Ni2PdCr (space group #22) by GGA-PBEsol => density 9.666 g/cm³, mean nearest-neighbour (NN) spacing 2.542 angstrom, lattice parameter along the a axis 5.083 angstrom, b-axis lattice constant 5.088 angstrom, unit-cell parameter c 7.329 angstrom, avg. NN distance at the Pd site (12 neighbors) 2.559 angstrom
Be4Pb3S3Te4 (space group #160) by PET-OMat-S (machine-learned potential) => cell volume per atom 26.7 A^3/atom
iodine trifluoride (space group #2) by rev-vdW-DF2 (remark: doubtful: it relaxed to a cell whose proportions differ from the given one's by over 8%) => cell volume per atom 17.0 A^3/atom
Mn2TmGe2 (space group #139), +3% biaxial strain in the (110) plane by SevenNet-0 (machine-learned potential) => strain energy 17.62 meV/atom, half-trace of the in-plane stress tensor (compression negative) 5.438 GPa
HNiOCl (space group Cm), spins 120° spiral by GGA-PBEsol => mean nearest-neighbour (NN) spacing 1.564 angstrom
Ni5Pt4 (space group #12), spins ferromagnetic by v2-sregTM => net magnetization 0.57 μB per atom
GePb3 (space group Pmmn) by TPSS => density of states N(E) averaged over approximately EF ± 0.2 eV 0.254 states/eV per atom
Co2NbB4 (space group #71) by PET-OMat-S (machine-learned potential) => formation enthalpy -0.50 eV per atom